DFT results

Compound & Case & Functional & Remark & Base-10 logarithm of the per-site rate (s⁻¹, per free site) of barrier crossing from the gas at 1 Torr and 300 °C & Base-10 logarithm of the per-site rate (s⁻¹, per free site) of barrier crossing from the gas at 1 Torr and 400 °C & Base-10 logarithm of the per-site rate (s⁻¹, per free site) of barrier crossing from the gas at 1 Torr and 500 °C & Base-10 logarithm of the rate constant (s⁻¹) at 300 °C, with the adsorbed state as the initial state & Base-10 logarithm of the rate constant (s⁻¹) at 400 °C, with the adsorbed state as the initial state & Base-10 logarithm of the rate constant (s⁻¹) at 500 °C, with the adsorbed state as the initial state \\
\hline
H-covered Ge(111) & reaction SiCl2(g) + H* → SiHCl2* (insertion in a surface bond) at a surface Ge atom, 1.25 nm² cell & transition-state theory on rev-vdW-DF2//r2SCAN+rVV10 & not checked against measurements & 0.2 & 0.4 & 0.6 & 7.4 & 8.1 & 8.6 \\